monoclinic Hf2Nb2C3 in C2/m, no. 12 | rev-vdW-DF2 (remark: doubtful: it includes the strain energy of another functional's geometry) | heat of formation -0.87 eV per atom
FeCo4, film with its surfaces parallel to the (0001) planes, approx. thickness: 8 Å, orientation: {111} (parent cubic basis) | vdW-DF2 | density of electronic states g(E) within roughly 0.2 eV on either side of the Fermi level 1.061 states/eV per atom | spin polarisation in the vicinity of the Fermi level -76.12 % | highest spin moment of any atom 2.643 μ_B